First-principles data

Bi2 Cs2 Mg1 Sr1 (P-4m2, No. 115) was studied in PBEsol, where its ΔH_f equals -0.6 eV atom⁻¹.
ordered Mg0.125Zn0.875S0.625Se0.375 (P3m1, No. 156) was studied in AM05 (remark: doubtful: it includes the strain energy of another functional's geometry), where its ΔH_f equals -0.8 eV atom⁻¹.
Cu2ZnSiS4 (Pc) (+2% uniaxial strain along [100], other dimensions held) was studied in PET-OMat-S (machine-learned potential), where its energy difference ΔE with respect to the unstrained lattice equals 3.403 meV per atom and its applied uniaxial stress (σ > 0 for tension) equals 2.953 GPa.
Within vdW-DF, Mo5 Sc1 (Cmmm, No. 65) is found to have a density of states within about 0.2 eV of the Fermi energy of 0.625 states/eV per atom.
ordered Ga0.5Al1.5Se0.5Te2.5 (Pm, No. 6) (keeping the GaSb3SeTe5 lattice) was studied in rVV10 (remark: doubtful: the gap is so narrow that the bands may be crossed or inverted), where its theoretical minimum direct energy gap equals 0.376 eV.
Within r2SCAN+rVV10, Ca1 O5 Ti2 (C2, No. 5) (remark: doubtful: it includes the strain energy of another functional's geometry) is found to have a ΔH_f of -3.4 eV atom⁻¹.
AgCuZnSiS4 (I-4) was studied in HSE03+SOC, where its theoretical energy gap equals 2.1 eV.
Within PBEsol, Cu1 Ga3 Y2 (Cm, No. 8) is found to have an electrical resistivity at 300 K of 59 uOhm cm.
ordered Hg0.5Zn0.5Se0.5Te0.5 (Cc, No. 9) was studied in PET-OMAD-S (machine-learned potential), where its isotropic shear modulus μ (Hill approximation) equals 17.97 GPa, its isotropic Young's modulus in the Voigt–Reuss–Hill (VRH) scheme equals 48.10 GPa, its Poisson's ratio ν_H in the Hill approximation equals 0.338, its v_L (polycrystal) equals 3.241 km s⁻¹, its polycrystalline shear wave velocity equals 1.603 km s⁻¹ and its elastic Debye temperature θ_D equals 176.3 K.
Ge4S2SeTe (C2/m) was studied in r²SCAN (remark: doubtful: the gap is so narrow that the bands may be inverted), where its harmonic mean of the directional hole effective masses equals 0.029 mₑ.
B1 In1 Li2 S4 (I-4, No. 82) was studied in MACE-MPA-0+D3(BJ) (machine-learned potential), where its ΔH_f equals -0.9 eV atom⁻¹.
As1 Au1 Cs1 K1 (Ama2, No. 40) (keeping the RbKAuAs lattice) was studied in r²SCAN, where its frequency of the lowest Γ-point optical mode (negative values denote imaginary frequencies) equals 45.05 cm-1.
K1 S2 Se1 Sn1 (P1, No. 1) was studied in r2SCAN+D3(BJ), where its electron effective mass m* equals 0.60 mₑ.
Within DD-r2SCANH, ordered RbNa0.5Li0.5S (P-4m2, No. 115) is found to have a theoretical energy gap of 4.9 eV.
Sr3CaS4 (Cmmm) was studied in PBEsol, where its theoretical minimum direct energy gap equals 2.249 eV.
Within PBEsol, Hf1 Nb3 Ru2 (P4/mmm, No. 123) is found to have a V/N of 17 A^3/atom.
Within mTASK, Au1 Cl2 H1 K4 (P2/m, No. 10) (remark: doubtful) is found to have a harmonic mean of the directional hole effective masses of 9.043 mₑ.
Cd1 O3 Sr2 (I4/mmm, No. 139) was studied in PBEsol, where its electron effective mass m* equals 0.31 mₑ.
Within r²SCAN, Nb8Mn (I4/mmm) is found to have a frequency of the lowest Γ-point optical mode (negative values denote imaginary frequencies) of 98.02 cm-1.
Within mBEEF, Si5 Sn1 (P3m1, No. 156) (biaxially strained by +3% in the (0001) plane) is found to have a V/N of 23 A^3/atom.
Within SevenNet-0+D3(BJ) (machine-learned potential), B5 P3 Sb2 (R3m, No. 160) (biaxially strained by +1% in the (0001) plane) is found to have a frequency of the lowest Γ-point optical mode (negative values denote imaginary frequencies) of 62.92 cm-1.
Within MACE-MPA-0 (machine-learned potential), Al1 Lu1 O8 Ta2 (Imm2, No. 44) is found to have a V/N of 12 A^3/atom.
Br6 Ru1 Zr1 (P31m, No. 157) was studied in HSE06, where its theoretical energy gap equals 2.9 eV.
Within r2SCAN50, Co1 Nb1 Si1 (F-43m, No. 216) (uniaxial [111] strain of +4.5%) is found to have a theoretical energy gap of 3.4 eV.
Within PET-MAD-S 1.6 (machine-learned potential), ordered Hg0.5Mg0.5Se0.75Te0.25 (P-4m2, No. 115) (biaxially strained by -0.8% in the (100) plane) is found to have a V/N of 29 A^3/atom.
Within r2SCANh+SOC, ordered Hf0.5Zr0.5GeO4 (Cm, No. 8) (P = 20 GPa) is found to have a theoretical energy gap of 5.8 eV.
Within PBEsol, K2 O4 Si1 Sr1 (I-42m, No. 121) is found to have a ΔH_f of -2.4 eV atom⁻¹.
Within r²SCAN, Mg2ScTaO6 (R3) (+1.5% biaxial strain in the (0001) plane) is found to have a static dielectric constant κ of 19.
Within PBEsol, Al5 As1 N2 P2 (R3m, No. 160) is found to have a density of states within about 0.2 eV of the Fermi energy of 0.077 states/eV per atom, an isotropic shear modulus μ (Hill approximation) of 44.14 GPa, an isotropic Young's modulus in the Voigt–Reuss–Hill (VRH) scheme of 115.4 GPa, an elastic tensor component C11 of 150.8 GPa, an elastic tensor component C12 of 63.55 GPa and an elastic tensor component C13 of 62.44 GPa.
Within LDA, AlB2-type YB2 (remark: without LO-TO splitting) is found to have a highest-frequency Γ mode without LO–TO splitting of 641 cm-1.
Within r²SCAN, ordered AlP0.6As0.4 (C2, No. 5) (keeping the Ga5P3As2 lattice) is found to have a static dielectric constant κ of 10.
Ag1 Cu3 Lu1 Mg1 (R3m, No. 160) was studied in r²SCAN, where its density of states within about 0.2 eV of the Fermi energy equals 0.468 states/eV per atom.